Simulation summary

1. YPuO4 (P4/mmm): r2SCAN average electron effective mass 1.80 m₀
2. ordered MoSe0.5S1.5 (P3m1): r2SCAN+rVV10 average electron effective mass 0.67 m₀
3. NaBC4N4 (Fd-3m): r2SCAN average electron effective mass 4.10 m₀
4. C6H4CdNO5P (P21/c): r2SCAN+rVV10 average electron effective mass 6.80 m₀
5. C13H12ClNO (P-1): r2SCAN+rVV10 average electron effective mass 2.90 m₀
6. CdAlBO4 (I-4): r2SCAN average electron effective mass 0.46 m₀
7. ordered CsMg0.75Cd0.25F3 (R-3m): r2SCAN average electron effective mass 0.81 m₀
8. Li2GeF6 (P42/mnm): r2SCAN average electron effective mass 0.86 m₀